monoclinic hafnia, (Ca_Hf + Ti_Hf) complex, charge -1, spin 1/2, about C1 symmetry, nucleus: Hf with 7 O at 1.98 to 2.30 Å, 2.18 Å from the atom with the most spin | PBEsol on HSE06 geometries (remark: this charge is never the stable one; the isotropic part lacks core polarization) | isotropic hyperfine coupling constant of ¹⁷⁷Hf -14.5 MHz | axial part (A∥ − A_iso)/2 of the ¹⁷⁷Hf hyperfine tensor 0.67 MHz